cleavage of chlorine from surface-bound Al(CH3)2BrCl, with Al(CH3)2Br and Cl both staying adsorbed, on Al3Ti(110) terminated by aluminum | r2SCAN+rVV10//rev-vdW-DF2 (remark: this method puts whole depositions too far uphill; an adsorbate has partly split) | ΔEr (each adsorbed species calculated separately): 0.04 eV
methylated a-SiO2 (SiOCH model) with 2.8 Si-CH3 and 1.4 OH per nm², reaction O-H* + SiH2(NEt2)2 → O-SiH2(NEt2)* + HNEt2 (SiH2(NEt2)2 = bis(diethylamino)silane), surface cell area 1.45 nm² | optB88-vdW//r2SCAN+rVV10 (remark: not checked against measurements; one patch of a glass that a learned potential made; the slab may have a lower form) | reaction energy from the separated reactants to the adsorbed products: -1.46 eV | reaction energy from the separated reactants to the separated products: -1.03 eV | by-product desorption energy: 0.43 eV
reaction TiCpCl3* + SiI3* → TiCpCl2* + SiClI3* on Si-terminated TiSi(210) (axes b < c < a) | RPBE//rev-vdW-DF2 (remark: this method puts whole depositions too far uphill; an adsorbate has partly split) | ΔEr (each adsorbed species calculated separately): -0.03 eV
cleavage of hydrogen from surface-bound COOH, with CO2 and H both staying adsorbed, on NiSi2(111) terminated by silicon | optB88-vdW//rev-vdW-DF2 (remark: not checked against measurements) | ΔEr (each adsorbed species calculated separately): -0.30 eV